gaseous c-C4H3F5⁻, doublet, much stretched, anion of: 1,1,2,2,3-pentafluorocyclobutane / ωB97X-D3(BJ) (remark: the ion is at best metastable) / distance between the closest pair of carbon and fluorine atoms 1.359 Å / shortest C-C distance 1.466 Å / distance between the closest pair of carbon and hydrogen atoms 1.075 Å
gaseous CF3Cl⁻, doublet, much stretched, anion of: chlorotrifluoromethane / ωB97X-D3(BJ) / distance between the closest pair of carbon and fluorine atoms 1.352 Å / carbon–chlorine distance 2.577 Å